Simulation summary

monoclinic AsS2 (space group P21), Si_{S} defect (site 1 of 8), 1 out of 16 by r2SCAN+rVV10 → calculated maximum bandgap in the neighbourhood of the Fermi energy 0.787 eV, calculated energy gap between occupied and unoccupied states 0.787 eV
trigonal K2PbSnAs2 (space group P3m1), (11-20) face, 10.5 Å thick film by BLYP → VBM depth below vacuum 3.3 eV
tetragonal BaSrAgSbO6 (space group I-4) by DFT (r2SCAN) → compression modulus 119 GPa
VAl12 (space group Im-3), (001) surface, 3.8 Å film by DFT (r2SCAN) (remark: doubtful) → spin polarisation near the Fermi level 16.33 %
tetragonal Ca2MgPt7P3 (space group I-4m2) by optB86b-vdW → DOS within ~0.4 eV of EF 0.336 states/eV per atom
BaRuP (space group P4/nmm), (100) surface, 8.1 Å film by DFT-PBEsol → specific surface energy 1.1 J/m^2
monoclinic NbSe2Br2 (space group C2/m), Te_{Se} defect (site 1 of 2), 1 out of 20 by r2SCAN+D3(BJ) → ΔE_sub 0.5 eV
IrPt3Ni3 (space group R-3) by DFT-PBEsol → transverse acoustic velocity vT in polycrystalline form 2.433 km s⁻¹, elastic Debye temperature θD 345.3 K
Y3RuGa3Ge2 (space group P-62m), (10-10) surface, 11.9 Å film by DFT (r2SCAN) → DOS within ~0.2 eV of EF 0.420 states/eV per atom
Bi2SSeI2, Br_{I} defect (site 2 of 2) in a sheet, 1 out of 12 by hybrid DFT (HSE06) → lattice parameter a 4.214 Å, length of lattice vector b 7.448 Å, thickness t measured between outermost atomic centres 3.976 Å, average distance from the impurity site to the 3 nearest atoms 3.102 Å, change in the in-plane area per atom -0.383 %
tetragonal Zr2Rh2In (space group P4/mbm), Rh_{In}^0 defect, periodic cell with 30 atoms by hybrid DFT (HSE06) → DOS within ~0.4 eV of EF 0.527 states/eV per atom
AlSnS2 (space group R-3m), (11-20) surface, 8.6 Å film by DFT-PBEsol → specific surface energy 0.5 J/m^2
cubic FeSi (space group Pm-3m), Sb_{Si} defect, 1 out of 16 by DFT-PBEsol → DOS within ~0.4 eV of EF 0.661 states/eV per atom
VMoTaO6 (space group P-421m), (001) surface, 17.1 Å film by DFT (r2SCAN) → vacuum work function 4.3 eV
orthorhombic ordered AlP0.5As0.5 (space group C222), Te_{As} defect (site 1 of 2), 1 out of 12 by DFT (r2SCAN) → calculated maximum bandgap in the neighbourhood of the Fermi energy 1.786 eV, calculated energy gap between occupied and unoccupied states 0.000 eV
InSb (space group P3m1), C substituting for Sb, 1 in 18 by DFT (r2SCAN) → lattice parameter a 4.556 Å, lattice constant c 7.506 Å, average distance from the impurity site to the 4 nearest atoms 2.253 Å, relative variation of the volume per atom -4.181 %